{"compound": "AgAl", "space_group": "P4/mmm, tetragonal", "method": "revPBE", "density of states within about 0.2 eV of the Fermi level [states/eV per atom]": 0.368, "mean Fermi velocity [10⁵ m/s]": 9.142}
{"compound": "CrPTe₄", "system": "2D sheet", "method": "PBE", "density of states within about 0.2 eV of the Fermi level [states/eV per atom]": 0.285, "spin polarisation near the Fermi level [%]": 26.85, "largest spin moment on one atom [μB]": 2.638}
{"compound": "S₂SnTe₂Zr", "system": "2D sheet, +0.75% biaxial strain in its plane", "method": "r²SCAN", "density of states within about 0.2 eV of the Fermi level [states/eV per atom]": 0.271}
{"compound": "W2MoSi6", "space_group": "C2/m", "system": "+2.4% uniaxial strain along [001], other dimensions held", "method": "BLYP", "remark": "doubtful", "density of states within about 0.2 eV of the Fermi level [states/eV per atom]": 0.088}
{"compound": "HfTi3N4", "space_group": "Cmmm", "system": "+2% biaxial strain in the (001) plane, other dimensions held", "method": "PBE", "density of states within about 0.2 eV of the Fermi level [states/eV per atom]": 0.451}
{"compound": "ordered Zr₀.₂₅Ti₀.₇₅Si₀.₇₅Ge₀.₂₅", "space_group": "Pm, monoclinic", "system": "+1.5% biaxial strain in the (010) plane", "method": "PW91", "density of states within about 0.2 eV of the Fermi level [states/eV per atom]": 0.328}
{"compound": "MnCo", "space_group": "Pm-3m", "system": "+3% biaxial strain in the (111) plane", "method": "LDA", "density of states within about 0.2 eV of the Fermi level [states/eV per atom]": 1.030, "mean Fermi velocity [10⁵ m/s]": 2.689, "spin polarisation near the Fermi level [%]": 79.84, "largest spin moment on one atom [μB]": 2.599, "energy relative to the unstrained cell [meV/atom]": 28.46, "mean in-plane stress, positive in tension [GPa]": 13.45}
{"compound": "Au₄BaBi₂", "space_group": "R3̄m, rhombohedral", "system": "+2% biaxial strain in the (0001) plane, other dimensions held", "method": "PBE", "density of states within about 0.2 eV of the Fermi level [states/eV per atom]": 0.356, "energy relative to the unstrained cell [meV/atom]": 6.434, "mean in-plane stress, positive in tension [GPa]": 1.649}
{"compound": "Hf2NbO6", "space_group": "P-3m1", "method": "PBE", "density of states within about 0.2 eV of the Fermi level [states/eV per atom]": 0.686}
{"compound": "N₅Nb₂Ti₂V", "space_group": "I4mm, tetragonal", "method": "RPBE", "density of states within about 0.2 eV of the Fermi level [states/eV per atom]": 0.516}
{"compound": "MoReTe₄", "system": "2D sheet", "method": "r2SCAN+rVV10", "density of states within about 0.2 eV of the Fermi level [states/eV per atom]": 0.331}
{"compound": "CN₄Nb₂Ti₃", "space_group": "R3m, rhombohedral", "system": "+1% uniaxial strain along [0001]", "method": "PBE", "density of states within about 0.2 eV of the Fermi level [states/eV per atom]": 0.353}